HSE06 run on CdAlCrS4 in Imma finished: magnetization M = 0.43 Bohr magnetons per atom
GGA-PBE run on sinoite (disilicon dinitride oxide), boron incorporated on the silicon sublattice, 1/12 substitution finished: net spin magnetization integrated over the cell = 0.997 Bohr magnetons, maximum spin magnetic moment on a single atom = 0.199 Bohr magnetons